Computed values

Calculations on InCoTiHf (space group P4mm) with HSE06 (remark: doubtful) yield a DOS near EF (about ±0.2 eV) of 0.334 states/eV per atom, an electron spin polarization in an energy window around EF of 36.01 % and a largest on-site spin moment of 1.646 Bohr magnetons. With LDA, we obtain for TaSnTiTe6 (space group P3m1) a DOS near EF (about ±0.2 eV) of 0.656 states/eV per atom. Calculations on SrCo2O3 (space group Cmmm) (+2.25% shear strain between [001] and [010]) with r2SCAN yield a DOS near EF (about ±0.2 eV) of 0.410 states/eV per atom, an electron spin polarization in an energy window around EF of -47.70 %, a ΔE vs. the undeformed cell of 0.381 meV/atom and a shear stress σs of 0.416 GPa. With r2SCAN, we obtain for BaGe (space group P-1) a DOS near EF (about ±0.2 eV) of 0.462 states/eV per atom, a G_Hill of 12.67 GPa, a Hill-averaged Young's modulus of 33.35 GPa, a VRH Poisson's ratio of 0.316, an isotropic aggregate VP of 2.904 km/s and a shear sound speed (polycrystalline) of 1.506 km/s. Calculations on Sc2TiO3 (space group P-3m1) (on the lattice of Sc2TiN3) with PBEsol yield a DOS near EF (about ±0.2 eV) of 0.472 states/eV per atom. With LDA, we obtain for SnPd2SrP (space group I4mm) (biaxial ε∥ = +2.4%, (001) plane) a DOS near EF (about ±0.2 eV) of 0.417 states/eV per atom. With GAM, we obtain for Al3MgSr2 (space group Cm) a DOS near EF (about ±0.2 eV) of 0.511 states/eV per atom. With PBEsol, we obtain for Ag2PdPtFe6 (space group P4mm) a DOS near EF (about ±0.2 eV) of 0.860 states/eV per atom, an electron spin polarization in an energy window around EF of -52.92 % and a largest on-site spin moment of 2.916 Bohr magnetons. With MS-B86bl, we obtain for Ti4O5 (space group I4/m) (biaxial ε∥ = -1%, (100) plane) a DOS near EF (about ±0.2 eV) of 0.437 states/eV per atom, a ΔE vs. the undeformed cell of -2.937 meV/atom and a mean in-plane stress σ∥ (positive = tensile) of -0.246 GPa. Calculations on hexagonal WC (space group P-6m2) with HISS yield a DOS near EF (about ±0.2 eV) of 0.067 states/eV per atom, a G_Hill of 345.6 GPa, a Hill-averaged Young's modulus of 826.0 GPa, a C11 of 842.2 GPa, a C12 of 266.8 GPa and a C13 of 177.4 GPa. In the lab, it shows a shear modulus of 262 GPa (298 K), a Young's modulus of 696 GPa (simple hexagonal), a C11 of 720 GPa (single crystal), a C12 of 254 GPa (single crystal) and a C13 of 267 GPa (single crystal). Calculations on TiSc2C2 (space group C2/m) with AM05 yield a DOS near EF (about ±0.2 eV) of 0.459 states/eV per atom. With HSE06, we obtain for ZnMn3Ge2 (space group P6/mmm) (at the lattice parameters of Mn3SnGe2) a DOS near EF (about ±0.2 eV) of 0.387 states/eV per atom, an electron spin polarization in an energy window around EF of -58.25 % and a largest on-site spin moment of 3.549 Bohr magnetons. With HSE06, we obtain for ScCaSb2 (space group I4/mmm) (+3.6% (001) biaxial strain, out-of-plane dimension fixed) a DOS near EF (about ±0.2 eV) of 0.560 states/eV per atom, a ΔE vs. the undeformed cell of 21.49 meV/atom and a mean in-plane stress σ∥ (positive = tensile) of 3.084 GPa. With LDA, we obtain for Pb3Ge7 (space group I-4m2) (at the lattice parameters of Sn3Ge7) a DOS near EF (about ±0.2 eV) of 0.190 states/eV per atom. With r2SCAN, we obtain for InAu3Ag (space group P-1) (remark: doubtful) a DOS near EF (about ±0.2 eV) of 0.273 states/eV per atom. With optB88-vdW, we obtain for Sn3Rh2RuU3 (space group P-6) (biaxial ε∥ = +0.5%, (0001) plane) a DOS near EF (about ±0.2 eV) of 1.602 states/eV per atom, an electron spin polarization in an energy window around EF of 83.84 % and a largest on-site spin moment of 1.876 Bohr magnetons. With N12-SX, we obtain for Ti3SSe3Te2 (space group P3m1) (on the lattice of Hf3SSe3Te2) (remark: doubtful: the average over energy may be far from the value at the Fermi level itself, and can even change the other way) a DOS near EF (about ±0.2 eV) of 0.167 states/eV per atom. Calculations on GaSe (space group I4/mmm) with LDA yield a DOS near EF (about ±0.2 eV) of 0.235 states/eV per atom and a ⟨vF⟩ of 4.826 10⁵ m/s. Calculations on Pt2RuTiSi5 (space group P3m1) with r2SCAN yield a DOS near EF (about ±0.2 eV) of 0.330 states/eV per atom. With HSE06+D3(BJ), we obtain for 2H-TaSe2 (space group P63/mmc) (uniaxial [11-20] strain of -3%, laterally clamped) a DOS near EF (about ±0.2 eV) of 0.631 states/eV per atom. With r2SCAN, we obtain for ZrCu2Sb (space group P63/mmc) a DOS near EF (about ±0.2 eV) of 0.548 states/eV per atom. Calculations on ordered BaIn2.5Al1.5 (space group P-4m2) (P = 0.5 GPa) with PBEsol (remark: doubtful) yield a DOS near EF (about ±0.2 eV) of 0.274 states/eV per atom. Calculations on In2IrSr (space group Cmcm) with r2SCAN yield a DOS near EF (about ±0.2 eV) of 0.480 states/eV per atom. Calculations on MoPd5 (space group Cmmm) with HSE06 yield a DOS near EF (about ±0.2 eV) of 0.543 states/eV per atom. With r2SCAN, we obtain for Pb2CSn (space group Ama2) (+1.5% (001) biaxial strain, out-of-plane dimension fixed) a DOS near EF (about ±0.2 eV) of 0.301 states/eV per atom, a ΔE vs. the undeformed cell of 3.239 meV/atom and a mean in-plane stress σ∥ (positive = tensile) of 1.376 GPa. With PBEsol, we obtain for CoRh2Al2 (space group I4/mmm) a DOS near EF (about ±0.2 eV) of 1.017 states/eV per atom, an electron spin polarization in an energy window around EF of -61.43 % and a largest on-site spin moment of 1.918 Bohr magnetons. Calculations on Ir5Ru4 (space group I4/mmm) with GAM yield a DOS near EF (about ±0.2 eV) of 0.979 states/eV per atom. Calculations on BaSr4Ca4 (space group I4/mmm) with r2SCAN yield a DOS near EF (about ±0.2 eV) of 1.157 states/eV per atom. With PBEsol, we obtain for LaZnPb (space group P63mc) a DOS near EF (about ±0.2 eV) of 0.685 states/eV per atom. Calculations on PdAlF6 (space group C2/m) with r2SCAN+rVV10 (remark: doubtful: the average over energy may be far from the value at the Fermi level itself, and can even change the other way) yield a DOS near EF (about ±0.2 eV) of 0.672 states/eV per atom. Calculations on PtIrBaSe6 (space group P312) with HSE06 yield a DOS near EF (about ±0.2 eV) of 0.535 states/eV per atom. With LDA, we obtain for Hg7Pt (space group Fm-3m) a DOS near EF (about ±0.2 eV) of 0.493 states/eV per atom.